| Compound | System | Method | Remark | Result |
|---|---|---|---|---|
| interstitial-type O defect near the boundary of non-crystalline SiO2 on non-crystalline InGaZnO4 | 4.7 Å into the amorphous InGaZnO4 from interface 1, bonded to 1 Ga + 1 In + 1 O at charge +2, bonded to 2 Ga + 2 In at charge -2 | TASK | one site in one model; the glass itself may hold the carrier; includes a wider rearrangement of the stack; the defect moves or rebonds away from this site; not converged with the cell's size; the same calculation in HSE06 missed its lab check | defect level (0/-2) above EV of a-InGaZnO4 0.95 eV |
| O vacancy with added S near the amorphous Al2O3/amorphous InGaZnO4 interface | 0.7 Å into the amorphous InGaZnO4 from interface 2 | HISS | one site in one model; a metastable level in HSE06; the passivant doesn't stay bonded at the defect; includes a wider rearrangement of the stack; an unsure charge correction; its depth differs with its charge; the same calculation in HSE06 missed its lab check | defect level (+5/+4) above EV of a-InGaZnO4 2.22 eV |